Crystal  System  Functional  Remark  Result
superlattice of alternating (110) layers of rock-salt MgO and BeO  2 and 1 cation planes in turn, stress-free, space group P21/m, pseudocubic axes a ≤ b, single domain at 0 K and fixed strain  r²SCAN+rVV10 with PBEsol's Born charges and ε∞  not checked against measurements; r2SCAN+rVV10 misses the rise in permittivity seen in real (Be,Mg)O films  ⟨ε_s⟩ 8.86; total (electronic + ionic) out-of-plane dielectric constant 7.48; static relative permittivity along the a axis 8.07; b-axis static k value 8.07; static permittivity ε_c 10.4
lanthanum-doped Hf0.5Zr0.5O2 in the polar Pca2_1 phase, La on 6.25% of cation sites with compensating V_O on 1.56% of O sites  (111) film at +3% biaxial strain, one quasi-random Hf15Zr15La2O63 cell  r²SCAN+rVV10  not checked against measurements  mean static dielectric constant at fixed strain 36.2; film k value (static, out-of-plane, fixed strain) 33.4; ε_∞ (mean) 4.83; static relative permittivity ε_r along the long axis a at constant strain 23.6; ε_22^S (static) 31.3; polar-axis (c) static dielectric constant, strain-clamped 53.8
m-ZrO2 (P21/c)  clamped to the polar phase's (111) plane at -3% biaxial strain, in its own lowest orientation  r²SCAN+rVV10  not checked against measurements  mean static dielectric constant at fixed strain 20.4; clamped static ε_⊥, with the long axis at approx. 55° and the twofold axis at approx. 55° to the film normal and the normal within its acute angle 22.0; ε_∞ (mean) 4.95; smallest principal value of ε_r^S (static) 15.8; middle principal static relative permittivity at fixed strain 20.7; largest principal static dielectric constant at fixed strain 24.7
Si-substituted Pca2₁ HfO2, 6.25% of cation sites  (111) film at +1% biaxial strain, one quasi-random Hf30Si2O64 cell  r²SCAN+rVV10  not checked against measurements  mean static dielectric constant at fixed strain 24.6; film k value (static, out-of-plane, fixed strain) 24.3; ε_∞ (mean) 4.63; static relative permittivity ε_r along the long axis a at constant strain 18.8; ε_22^S (static) 27.5; polar-axis (c) static dielectric constant, strain-clamped 27.6